{"formula": "NiCl2", "sg": "R-3m", "xc": "HSE06", "net moment [μB/atom]": 0.00}
{"formula": "CoAlO2(OH)2", "sg": "Pmn2_1", "xc": "r2SCAN+rVV10", "net moment [μB/atom]": 0.00}
{"formula": "HgMo2F6 (mercury molybdenum fluoride)", "sg": "Fm-3m", "xc": "r2SCAN+U", "net moment [μB/atom]": 0.00}
{"formula": "Mn2Be3Ga intermetallic", "sg": "R-3m", "xc": "LDA", "net moment [μB/atom]": 0.47}
{"formula": "LiHSe", "sg": "Ama2", "xc": "r2SCAN+rVV10", "net moment [μB/atom]": 0.00}
{"formula": "K8Cu3O8 (potassium copper oxide)", "sg": "P-1", "xc": "r²SCAN", "net moment [μB/atom]": 0.05}
{"formula": "Sr2FeRhO6 (strontium iron rhodium oxide)", "sg": "I4/m", "xc": "r²SCAN", "remark": "the magnetic order is undecided", "net moment [μB/atom]": 0.68}
{"formula": "Na5InO4 (sodium indium oxide)", "sg": "P-4m2", "xc": "r²SCAN", "net moment [μB/atom]": 0.00}
{"formula": "MgTeO3", "sg": "P63mc", "xc": "r2SCAN+rVV10", "net moment [μB/atom]": 0.00}
{"formula": "Fe(OH)3", "sg": "R-3", "xc": "HSE06", "net moment [μB/atom]": 0.00}
{"formula": "RbAgScF6", "sg": "Imma", "xc": "r2SCAN+rVV10", "net moment [μB/atom]": 0.00}
{"formula": "LaCo6 intermetallic", "sg": "C2/m", "xc": "PBE", "net moment [μB/atom]": 1.19}